Calculated properties

crystal & space group & system & method & remark & result \\
\hline
Pd$_2$ZrSr & P4/mmm & ε$_{biax}$ = -0.5% in the (001) plane & PET-OMAD-S (machine-learned potential) & without LO-TO splitting & maximum zone-center phonon frequency (no LO-TO splitting) 176 cm-1 \\
KFrI$_2$ & R-3m & ε$_{biax}$ = +1.5% in the (0001) plane & r2SCAN meta-GGA & - & total energy per atom referenced to zero strain 0.837 meV/atom; mean in-plane normal stress in the tension-positive convention 0.169 GPa \\